K2IrO4 (C2/m), neutral O vacancy (next to 1 Ir), 28-atom cell | PBEsol | DOS near EF (about ±0.4 eV) 0.444 states/eV per atom | spin polarisation in the vicinity of the Fermi level 44.46 % | total spin moment per cell 3.976 μB
TiMo2Si2C5 (No. 156) | LDA | DOS near EF (about ±0.4 eV) 0.518 states/eV per atom
Ta2WMo (No. 225), Mn-for-Mo substitution (Mn_Mo), 1/8 substitution | HSE06 | DOS near EF (about ±0.4 eV) 0.616 states/eV per atom
Sr2CuGa (R3m), Zr substituting for Sr (site 1 of 2), 1 in 14 | rev-vdW-DF2 | DOS near EF (about ±0.4 eV) 0.810 states/eV per atom